Computed values

1. Ca3InN (Pm-3m): r²SCAN formation energy from the elements -0.78 eV/atom
2. TlBi2F7 (P2_1/c), (001) slab: r2SCAN+rVV10 VBM depth below vacuum 7.25 eV